Q: What does r2SCAN ΔSCF on r2SCAN+rVV10 geometries give for a C atom (bonded to 2 H and 2 C; one of 2 alike) of intact adsorbed (1,3-cyclohexadiene)(methylcyclopentadienyl)iridium on pristine copper (111) substrate (coverage 0.67 per nm²) (remark: its lab check passed, but had no case like this; partly dissociated, with a bond stretched by over 18%; a charge-transfer final state, so the main line may lie higher)?
A: The C 1s core-level binding energy (CLBE, Fermi-level reference, aligned to one measured peak) is 285.08 eV.

Task: estimate the ωB97M-V/SMD//B3LYP-D4 with no outer waters result for the aqueous conversion of [In(C3H4N2)2(OH)(H2O)3]²⁺ (octahedral, singlet, ligand bound by 2 ring N, protonated at ring N ×2) to [In(C3H4N2)2(OH)(H2O)4]²⁺ (pentagonal bipyramidal, singlet, ligand bound by 2 ring N, protonated at ring N ×2) (balanced by liquid water; ligand, in any protonation state: pyrazole) (remark: not checked against measurements).
Answer: standard Gibbs energy change (ΔG°, 25 °C) 18.3 kJ mol⁻¹

Task: estimate the r2SCAN molecular dynamics result for one impact of a neutral 5 eV O atom on rearranged amorphous Si3N4 with F and NH (incident along the normal, aimed at a point 0.1 Å from the highest Si atom, on a line that passes 0.69 Å from F 0.6 Å above the top and 0.10 Å from Si 0.8 Å below the top, slab at 0 K, depths below the host's highest atom, negative above it) (remark: the total energy wasn't well conserved; one trajectory, not a mean; a learned potential made the glass).
Answer: potential energy change at 1.2 fs -0.02 eV, potential energy change at 9.3 fs 0.06 eV, potential energy change at 17.4 fs 1.14 eV, potential energy change at 29.9 fs 2.09 eV, potential energy change at 44.9 fs 1.60 eV and potential energy change at 56.9 fs -0.20 eV

Q: What does HSE06 on r2SCAN geometries give for an O atom (bonded to 1 In and 2 Ga at 1.91 to 2.10 Å) in amorphous In-Ga oxide (In:Ga = 1:2) (defect-free, quenched sample 7) (remark: such values missed their lab check; a learned potential made the glass)?
A: The NQCC C_Q for ¹⁷O is 5.76 MHz.

Q: What does r2SCAN give for an O atom (bonded to 1 In and 3 Zn at 1.98 to 2.16 Å) in amorphous In-Zn oxide (In:Zn = 1:3) (defect-free, quenched sample 5) (remark: such values missed their lab check; a learned potential made the glass)?
A: The NQCC C_Q for ¹⁷O is -1.98 MHz and the η (EFG) is 0.84.

Q: What does HSE06-D3(BJ)//r2SCAN+rVV10 with a ωB97M-V cluster correction give for the reaction GeH3SiH3(g) + H* → GeH3* + SiH4(g) (exchange with a surface group; the molecule's Ge atom gives one of its own H atoms to the leaving group, and takes the surface's) at a surface Si atom on H/Si(001)-(2×1) surface (2.36 nm² cell) (remark: not checked against measurements)?
A: The adsorption energy E_ads of the reactant (negative = exothermic) is -0.50 eV, the E(separated products) − E(separated reactants) is -0.37 eV, the net energy change for adsorption plus surface reaction, starting from separated reactants and excluding product desorption is -0.59 eV and the desorption energy of the gas-phase product is 0.21 eV.

Task: estimate the PBEsol result for (Sc, Nb) co-doped BaTiO3 perovskite (1 Sc and 1 Nb on Ti sites per 8 f.u.) (lowest arrangement found, stress-free, space group Cm, pseudocubic axes a ≤ b ≤ c) (remark: not checked against measurements; includes local shifts around the defects).
Answer: mean Ti polar displacement along the a axis 0.076 Å, b component of the average Ti polar displacement 0.076 Å and polar displacement parallel to c averaged over titanium sites 0.142 Å

Task: estimate the binary-encounter-Bethe (BEB) theory on G0W0 levels//ωB97X-D3(BJ) result for gaseous WF4 (name: tungsten tetrafluoride) (remark: not checked against measurements).
Answer: kiz (Maxwellian, Te = 2 eV) 1.4e-16 m³/s, kiz (Maxwellian, Te = 3 eV) 1.1e-15 m³/s, kiz (Maxwellian, Te = 5 eV) 7.6e-15 m³/s and kiz (Maxwellian, Te = 10 eV) 4.6e-14 m³/s

Task: estimate the ωB97M-V//ωB97X-D3(BJ) result for the gas-phase protolysis Ru(C2H5)Cp(CO)2 + H2O2 → Ru(OOH)Cp(CO)2 + C2H6 (remark: this method missed its lab check on activation energies).
Answer: H(TS) − ΣH(isolated starting reactants) at 298 K for step 2 of 2 on the singlet path 60.6 kJ mol⁻¹

Task: estimate the r2SCAN+rVV10 result for one CH4 molecule in vitreous GeSe2 (at one cell's lowest site, centred 3.45 Å from the nearest atom of the undisturbed glass, closest contact H to Se 2.98 Å, at rest) (remark: a learned potential made the glass).
Answer: 7th highest guest harmonic frequency in the frozen-host approximation 1310 cm^-1, 8th highest guest harmonic frequency in the frozen-host approximation 1300 cm^-1, 9th highest guest harmonic frequency in the frozen-host approximation 1300 cm^-1, 10th highest guest harmonic frequency in the frozen-host approximation 210 cm^-1, 11th highest guest harmonic frequency in the frozen-host approximation 170 cm^-1 and 12th highest guest harmonic frequency in the frozen-host approximation 130 cm^-1

Q: What does HSE06 give for Ca on Al's site next to interstitial Cu in alpha-Al2O3 [R-3c] (charge +1, spin 1/2, about C1 symmetry, nucleus: Cu with 6 O at 1.86 to 2.03 Å and 2 Al at 2.23 to 2.27 Å, part of the defect and with the most spin) (remark: not checked against measurements)?
A: The CQ(⁶³Cu) is -117 MHz and the quadrupole asymmetry parameter is 0.11.

Task: estimate the HISS result for interstitial H near the interfaces of the HfO2/SiO2 stack on Si(001) (0.5 Å into the amorphous SiO2 from interface 4, the lower (001) face of Si against SiO2, bonded to 1 O at charge +1, bonded to 1 Si at charge -1) (remark: one site in one model; one charge is only metastable; its rebonding leaves an atom further out short of a bond; its depth differs with its charge; the same calculation in HSE06 missed its lab check).
Answer: defect level (+1/0) above EV of silicon 1.43 eV and defect level (0/-1) above EV of silicon -0.07 eV